Calculated properties

Compound  Symmetry  Case  Functional  Remark  Result
Mg2SSe  #160  -  PBEsol+D3  -  mean electron mass 0.22 m_e
YNi2  Fd-3m  -  revPBE  -  density of states within about 0.4 eV of the Fermi level 0.662 states/eV per atom
Sr2TaSnO6  P4/mmm  -  MACE-MPA-0 (machine-learned potential)  -  bulk modulus 93 GPa
Cd2AsI  -  freestanding sheet, two layers, turned 180°, I over As  PBE+D3(BJ)  -  lattice constant a 4.499 Å; mean distance to the nearest neighbour 2.690 Å; height between the outermost atoms 12.03 Å; spacing of the two layers' centres 7.891 Å
In4Ga2Sb3As3  #115  1 + 1 superlattice  DFT (PBE)  -  volume 30.9 Å³/atom
WSe2  -  freestanding sheet, two layers, turned 180°, Se over a hollow  rev-vdW-DF2  -  lattice constant a 3.303 Å; mean distance to the nearest neighbour 2.545 Å; height between the outermost atoms 10.03 Å; spacing of the two layers' centres 6.662 Å
SnPtSe2S2  #8  1 + 1 superlattice  rev-vdW-DF2  doubtful  hole mass (harmonic mean over directions) 0.424 m_e
Ta2Nb2CN2  #119  1 + 1 superlattice  PET-OMat-S (machine-learned potential)  -  shear modulus (Hill average) 175.9 GPa; Young's modulus (Hill average) 438.4 GPa; elastic constant C11 614.0 GPa; elastic constant C12 95.80 GPa; elastic constant C13 147.6 GPa; elastic constant C33 582.7 GPa